Computed values

## clean Cu(111) surface, As atom (bonded to 3 H, and to Cu of the surface) of intact adsorbed AsH3, coverage 1.14 per nm²
RPBE ΔSCF on r²SCAN+rVV10 geometries results
remark: its lab check passed, but had no case like this; its calibration, in a metal, may not carry over
As 3d5/2 core-level binding energy relative to E$_{F}$ (calibrated against one experimental peak): 42.68 eV

## pristine NiAl(110), As atom (in AsH; bonded to H, and to 2 Ni and 2 Al of the surface) of reacted AsH3 (split into AsH (on Al and Ni) and 2 × H (on Ni)), coverage 1.08 per nm²
r²SCAN ΔSCF on r²SCAN+rVV10 geometries results
remark: its lab check passed, but had no case like this; its calibration, in a metal, may not carry over; other products may be lower
As 3d5/2 core-level binding energy relative to E$_{F}$ (calibrated against one experimental peak): 40.95 eV

## pristine C54 TiSi$_{2}$(001), As atom (bonded to 3 H, and to Ti of the surface) of intact adsorbed AsH3, coverage 0.64 per nm²
RPBE ΔSCF on r²SCAN+rVV10 geometries results
remark: its lab check passed, but had no case like this; the thin slab distorts; the surface is metastable, as it has a lower form; its calibration, in a metal, may not carry over; at best metastable, as a reacted form is lower
As 3d5/2 core-level binding energy relative to E$_{F}$ (calibrated against one experimental peak): 42.94 eV

## gaseous tris(dimethylamino)arsine (As(NMe2)3), As atom (bonded to 3 N), isolated molecule
r²SCAN ΔSCF on r²SCAN+rVV10 geometries results
remark: its lab check passed, but lacked some of these elements; its calibration, in a metal, may not carry over
As 3d5/2 photoelectron peak position on a vacuum-referenced binding-energy scale calibrated with one experimental line: 48.11 eV